| compound | symmetry | system | method | remark | result |
|---|---|---|---|---|---|
| rhombohedral CsHoTe₂ | R3̄m, no. 166 | temperature: 300, mass of: Cs, mass: 23.0 | Boltzmann equation in r²SCAN+rVV10, with Cs's mass set to 23 | - | directionally averaged κL at 300 K from the r2SCAN phonon BTE with one element's mass altered 2.81 W/(m·K); lattice thermal conductivity along the most conductive direction at 300 K (BTE, r2SCAN, atomic mass of one element changed) 3.12 W/(m·K); lattice thermal conductivity along the least conductive direction at 300 K (BTE, r2SCAN, one element's atomic mass modified) 2.18 W/(m·K); κ_lat anisotropy ratio (max/min) at 300 K from the r2SCAN phonon BTE with mass substitution on a single element 1.43; κ_lat (avg., isotopically pure, 300 K, r2SCAN-BTE, mass of one element modified) 2.85 W/(m·K); average frequency-normalised phonon broadening at 300 K from Boltzmann transport in r2SCAN with a modified mass for one element 1.70 % |
| monoclinic Cu₂HgSiTe₃S | Cm, no. 8 | temperature: 300, mass of: Hg, mass: 65.4 | Boltzmann equation in r²SCAN, with Hg's mass set to 65.4 | - | directionally averaged κL at 300 K from the r2SCAN phonon BTE with one element's mass altered 1.53 W/(m·K); lattice thermal conductivity along the most conductive direction at 300 K (BTE, r2SCAN, atomic mass of one element changed) 1.80 W/(m·K); lattice thermal conductivity along the least conductive direction at 300 K (BTE, r2SCAN, one element's atomic mass modified) 1.30 W/(m·K); κ_lat anisotropy ratio (max/min) at 300 K from the r2SCAN phonon BTE with mass substitution on a single element 1.38; κ_lat (avg., isotopically pure, 300 K, r2SCAN-BTE, mass of one element modified) 1.54 W/(m·K); average frequency-normalised phonon broadening at 300 K from Boltzmann transport in r2SCAN with a modified mass for one element 3.72 % |
| Hf2InN | P63/mmc | temperature: 300, mass of: N, mass: 56.0 | Boltzmann equation in r²SCAN, with N's mass set to 56 | without scattering by electrons; metallic, and in good metals electrons carry most of the heat; the lattice part leaves out scattering by electrons, so may be too high | directionally averaged κL at 300 K from the r2SCAN phonon BTE with one element's mass altered 13.69 W/(m·K); lattice thermal conductivity along the most conductive direction at 300 K (BTE, r2SCAN, atomic mass of one element changed) 16.19 W/(m·K); lattice thermal conductivity along the least conductive direction at 300 K (BTE, r2SCAN, one element's atomic mass modified) 8.68 W/(m·K); κ_lat anisotropy ratio (max/min) at 300 K from the r2SCAN phonon BTE with mass substitution on a single element 1.87; κ_lat (avg., isotopically pure, 300 K, r2SCAN-BTE, mass of one element modified) 13.89 W/(m·K); a-axis lattice thermal conductivity κ_lat at 300 K with mass substitution on one element (r2SCAN, phonon BTE) 16.19 W/(m·K) |
| monoclinic SrLaMgTaO₆ | Pc, no. 7 | temperature: 300, mass of: Sr, mass: 138.9 | Boltzmann equation in r²SCAN, with Sr's mass set to 138.9 | - | directionally averaged κL at 300 K from the r2SCAN phonon BTE with one element's mass altered 3.55 W/(m·K); lattice thermal conductivity along the most conductive direction at 300 K (BTE, r2SCAN, atomic mass of one element changed) 3.78 W/(m·K); lattice thermal conductivity along the least conductive direction at 300 K (BTE, r2SCAN, one element's atomic mass modified) 3.25 W/(m·K); κ_lat anisotropy ratio (max/min) at 300 K from the r2SCAN phonon BTE with mass substitution on a single element 1.16; κ_lat (avg., isotopically pure, 300 K, r2SCAN-BTE, mass of one element modified) 3.55 W/(m·K); average frequency-normalised phonon broadening at 300 K from Boltzmann transport in r2SCAN with a modified mass for one element 2.90 % |
| ZnAlON | Pmc21 | temperature: 300, mass of: Al, mass: 69.7 | Boltzmann equation in r²SCAN, with Al's mass set to 69.7 | - | directionally averaged κL at 300 K from the r2SCAN phonon BTE with one element's mass altered 32.62 W/(m·K); lattice thermal conductivity along the most conductive direction at 300 K (BTE, r2SCAN, atomic mass of one element changed) 40.36 W/(m·K); lattice thermal conductivity along the least conductive direction at 300 K (BTE, r2SCAN, one element's atomic mass modified) 26.49 W/(m·K); κ_lat anisotropy ratio (max/min) at 300 K from the r2SCAN phonon BTE with mass substitution on a single element 1.52; κ_lat (avg., isotopically pure, 300 K, r2SCAN-BTE, mass of one element modified) 33.66 W/(m·K); average frequency-normalised phonon broadening at 300 K from Boltzmann transport in r2SCAN with a modified mass for one element 0.95 % |
| tetragonal La₂Sc₂Ga₂O | I4/mmm, no. 139 | temperature: 300, mass of: La, mass: 87.6 | Boltzmann equation in r²SCAN, with La's mass set to 87.6 | without scattering by electrons; metallic, and in good metals electrons carry most of the heat; the lattice part leaves out scattering by electrons, so may be too high | directionally averaged κL at 300 K from the r2SCAN phonon BTE with one element's mass altered 8.04 W/(m·K); lattice thermal conductivity along the most conductive direction at 300 K (BTE, r2SCAN, atomic mass of one element changed) 10.58 W/(m·K); lattice thermal conductivity along the least conductive direction at 300 K (BTE, r2SCAN, one element's atomic mass modified) 2.96 W/(m·K); κ_lat anisotropy ratio (max/min) at 300 K from the r2SCAN phonon BTE with mass substitution on a single element 3.57; κ_lat (avg., isotopically pure, 300 K, r2SCAN-BTE, mass of one element modified) 8.12 W/(m·K); a-axis lattice thermal conductivity κ_lat at 300 K with mass substitution on one element (r2SCAN, phonon BTE) 10.58 W/(m·K) |
| spinel ZnAl₂Se₄ | - | temperature: 300, mass of: Zn, mass: 161.0 | Boltzmann equation in r²SCAN, with Zn's mass set to 161 | - | directionally averaged κL at 300 K from the r2SCAN phonon BTE with one element's mass altered 6.11 W/(m·K); lattice thermal conductivity along the most conductive direction at 300 K (BTE, r2SCAN, atomic mass of one element changed) 6.11 W/(m·K); lattice thermal conductivity along the least conductive direction at 300 K (BTE, r2SCAN, one element's atomic mass modified) 6.11 W/(m·K); κ_lat anisotropy ratio (max/min) at 300 K from the r2SCAN phonon BTE with mass substitution on a single element 1.00; κ_lat (avg., isotopically pure, 300 K, r2SCAN-BTE, mass of one element modified) 6.25 W/(m·K); average frequency-normalised phonon broadening at 300 K from Boltzmann transport in r2SCAN with a modified mass for one element 1.78 % |
| cubic Cu₃TaTe₄ | P4̄3m, no. 215 | temperature: 300, mass of: Ta, mass: 28.0 | Boltzmann equation in r²SCAN, with Ta's mass set to 28 | - | directionally averaged κL at 300 K from the r2SCAN phonon BTE with one element's mass altered 4.88 W/(m·K); lattice thermal conductivity along the most conductive direction at 300 K (BTE, r2SCAN, atomic mass of one element changed) 4.88 W/(m·K); lattice thermal conductivity along the least conductive direction at 300 K (BTE, r2SCAN, one element's atomic mass modified) 4.88 W/(m·K); κ_lat anisotropy ratio (max/min) at 300 K from the r2SCAN phonon BTE with mass substitution on a single element 1.00; κ_lat (avg., isotopically pure, 300 K, r2SCAN-BTE, mass of one element modified) 4.96 W/(m·K); average frequency-normalised phonon broadening at 300 K from Boltzmann transport in r2SCAN with a modified mass for one element 1.06 % |